Within RPA@r²SCAN, PdZnF₄ (space group I4̄, No. 82) (remark: doubtful: it includes the strain energy of another functional's geometry) is found to have a ΔEf of -1.80 eV/atom. ordered Zn₀.₅Mg₀.₅Se₀.₂₅Te₀.₇₅ (space group R3m, No. 160) (+2% uniaxial strain along [11-20]) was studied in PET-MAD-S 1.6 (machine-learned potential), where its wavenumber of the lowest-lying optical phonon at the Brillouin zone centre (negative if imaginary) equals 28.70 cm-1. Within r2SCAN, BaCu₂HfS₄ (space group I222, No. 23) is found to have a calculated bandgap of 1.62 eV. NOClF₄ (space group I4cm, No. 108) was studied in HSE06+D3, where its calculated bandgap equals 3.65 eV. Within HSE06, KMg4Sb3 (space group R-3m) (+2% biaxial strain in the (0001) plane) is found to have a lattice constant a of 4.822 angstrom, a unit-cell edge length c of 37.49 angstrom, a density ρ of 3.310 g/cm^3, an avg. NN distance rNN of 2.916 angstrom, a minimum first-shell distance around Mg of 2.736 angstrom and a longest center-to-vertex distance in the Mg coordination polyhedron of 3.013 angstrom. PtCo₂Pd (space group P4mm, No. 99) was studied in r2SCAN (remark: doubtful: it relaxed to a cell whose proportions differ from the given one's by over 8%), where its polycrystalline longitudinal sound velocity equals 4.909 km/s, its shear sound speed (polycrystalline) equals 2.491 km/s and its ΘD (elastic) equals 352.0 K. Ba₄P₂O (space group Cmce, No. 64) (-0.5% biaxial strain in the (001) plane) was studied in PET-MAD-S 1.6 (machine-learned potential), where its volume per atom equals 31.7 Å³/atom. Within HSE06, Ti₂CdC (space group P6₃/mmc, No. 194) is found to have a calculated bandgap of 0.00 eV. Within GW (G₀W₀@HSE06), Cs2KCl3 (space group P-3m1) (on the lattice of Cs2KBr3) is found to have a calculated bandgap of 7.66 eV. LuHfN (space group P6̄m2, No. 187) was studied in r2SCAN, where its ΔEf equals -1.25 eV/atom. Within r²SCAN+rVV10, ordered Ge₀.₅Sn₀.₅SSe (space group Pm, No. 6) (on the lattice of HfSnS2Se2) is found to have an avg. NN distance rNN of 2.553 angstrom and an average nearest-neighbor distance at the 6-coordinate Ge site of 2.550 angstrom. Within LDA, Pb₂SO (space group Pmc2₁, No. 26) is found to have a hole effective mass mh* harmonically averaged over directions of 0.487 m0 and a highest zone-center phonon frequency of the computed cell of 418.1 cm-1. SrSn₂ (space group I4₁/amd, No. 141) was studied in PBEsol, where its wavenumber of the lowest-lying optical phonon at the Brillouin zone centre (negative if imaginary) equals 24.19 cm-1. Within PBEsol, LaPtIn3 (space group I4mm) is found to have a ρ × λ parallel to the c axis of 21.37 10⁻¹⁶ Ω m². Within r2SCAN, ordered Ga₀.₅Al₁.₅PBi (space group R3m, No. 160) (+0.75% biaxial strain in the (0001) plane) is found to have an energy relative to the unstrained structure of 1.162 meV/atom and a ⟨σ∥⟩ (tension positive) of 0.949 GPa. AlSnS₂ (space group R3̄m, No. 166) was studied in HISS, where its calculated bandgap equals 0.00 eV. TlPbTeBr (space group R3m, No. 160) was studied in r2SCAN, where its ΔEf equals -0.75 eV/atom. Within HSE06, magnesium silicon nitride (space group Cm, No. 8) is found to have a calculated bandgap of 3.78 eV. Experimentally, MgSiN2 (Pna21) has a band gap of 5.6 eV (X-ray emission and absorption). Within MACE-MPA-0 (machine-learned potential), ordered Cs₀.₅K₁.₅AuSb (space group Pm, No. 6) is found to have a ΔEf of -0.51 eV/atom. Zr₄AgGa (space group I422, No. 97) (-1.6% uniaxial strain along [100]) was studied in r2SCAN, where its volume per atom equals 20.7 Å³/atom. Cd₂Al₂S₂Se₃ (space group P3̄m1, No. 164) (on the lattice of Mg2Al2S2Se3) was studied in HSEsol, where its calculated bandgap equals 1.30 eV. Within r2SCAN, SrCuGe₃ (space group I4mm, No. 107) (on the lattice of SrPtGe3) is found to have a wavenumber of the lowest-lying optical phonon at the Brillouin zone centre (negative if imaginary) of 93.50 cm-1. HfZr₂Cu (space group P4/mmm, No. 123) was studied in r2SCAN, where its volume per atom equals 20.0 Å³/atom. Within HSE06, FePdAl2 (space group P4/mmm) is found to have a bulk modulus of 185 GPa.